formula	space group	case	functional	remark	result
Ca3O9Sn2Zr	Cmmm	at the lattice parameters of Pb3ZrSn2O9	r2SCAN	doubtful	m_h* (harmonic average over directions) 1.240 m_0
Bi2K3O9V	P4/mmm	-	PET-OMat-S (machine-learned potential)	-	elastic stiffness coefficient c44 55.06 GPa; VRH Poisson's ratio 0.145; polycrystalline longitudinal elastic wave velocity v_l 5.419 km s⁻¹; transverse acoustic velocity v_T in polycrystalline form 3.492 km s⁻¹; Debye temperature derived from elastic moduli 467.8 K
AlGa5P6	Pm	+3% equibiaxial strain in (001)	GFN1-xTB (tight binding)	-	cell volume per atom 23.3 Å³/atom
Ga2Ge3Li2O12Si	P1	at the lattice parameters of Li2Al2SiGe3O12	PBE	-	CBM effective mass 0.38 m_0